Simulation summary

Calculations on Cu2CrTe4 (space group I-42m) with r2SCAN+rVV10 yield a rms displacement along one axis at 0 K (Cu) of 0.050 Å, a rms displacement along one axis at 0 K (Cr) of 0.045 Å and a rms displacement along one axis at 0 K (Te) of 0.045 Å.